The reaction O-H* + Ru(C6H6)(chd) → O-Ru(C6H6)(chd·H)* (Ru(C6H6)(chd) = (benzene)(1,3-cyclohexadiene)ruthenium) at a full inhibitor layer of (dimethylamino)trimethylsilane (bound by SiMe3(NMe2) + H* → SiC3H9* + C2H7N; 2.8 per nm²), less one molecule per cell, on amorphous SiO2 with 4.1 OH per nm² (1.45 nm² cell, gas at 10 Pa) was studied in transition-state theory on rev-vdW-DF2//r²SCAN+rVV10 (remark: not checked against measurements; an unconfirmed saddle; one patch of a glass that a learned potential made; the slab has a lower form; with estimated vibrations), where its Arrhenius activation energy of the reaction from the adsorbed state (250 °C) equals 1.37 eV, its log10 of the rate constant of the reaction from the adsorbed state in s⁻¹ (250 °C) equals -0.7, its log10 of the reverse rate constant in s⁻¹ (250 °C) equals 8.0 and its log10 of the forward rate per site in s⁻¹, ignoring the reverse reaction (250 °C) equals -9.9.